{"compound": "TaSn2S3TeSe2", "space_group": "Cm", "method": "HSE06+D3(BJ)", "remark": "doubtful: it includes the strain energy of another functional's geometry", "mixing energy relative to TaSn2S3Se3 and TaSn2S3Te3 in the Cm structure [meV atom⁻¹]": -1.454}